| compound | space group | system | functional | remark | result |
|---|---|---|---|---|---|
| Pb6S5Te | C2/m, monoclinic | (010) surface, 12.8 Å thick film | r2SCAN | - | surface energy 0.32 J/m² |
| ZnRh2Sr | - | (11-20)-oriented slab, film thickness ~11 Å, plane indexed on the ordered lattice | vdW-DF3-opt1 | - | density of states within about 0.2 eV of the Fermi level 0.928 states/eV per atom |
| Hf4Sr4O11 | Pmm2, orthorhombic | - | r2SCAN+D3(BJ)-ATM | - | calculated band gap 0.55 eV |
| Pt2HfS2Se4 | C2/m, monoclinic | - | HISS+SOC | - | calculated smallest direct gap 2.050 eV; hole mass (harmonic mean over directions) 0.565 m_e |
| AlMg2NaS4 | I-42m, tetragonal | (100) surface, 12.0 Å thick film | OFR2 | doubtful: it includes the strain energy of another functional's geometry | surface energy 0.80 J/m² |
| CoGeO3 | C2/c | (001) surface, 4.9 Å film | PBEsol | - | electron affinity 5.02 eV |
| Y5ScAl4 | P4/mmm | - | r2SCAN+SOC | doubtful: it includes the strain energy of another functional's geometry | energy of formation -0.36 eV per atom |
| V3C | Cmcm, orthorhombic | (110) surface, 8.4 Å thick film | r2SCAN | - | density of states within about 0.2 eV of the Fermi level 0.656 states/eV per atom |
| GaAlAsSb | Pmm2 | - | r2SCAN | - | calculated smallest direct gap 0.877 eV |
| InCd6CuO8 | P-42m, tetragonal | - | BLYP | - | density of states within about 0.4 eV of the Fermi level 0.311 states/eV per atom; spin polarisation near the Fermi level -27.45 %; largest spin moment on one atom 0.218 μB |
| Al2Ru3Ir5Ta6 | I4mm, tetragonal | - | r2SCAN | - | volume 15.3 Å³ per atom |
| 1T-vanadium disulfide | P-3m1, trigonal | tellurium-for-vanadium substitution (Te_V), 11.1% Te doping | mBEEF | - | density of states within about 0.4 eV of the Fermi level 0.352 states/eV per atom; spin polarisation near the Fermi level 68.68 %; net spin moment of the cell 8.788 μB; largest spin moment on one atom 1.424 μB |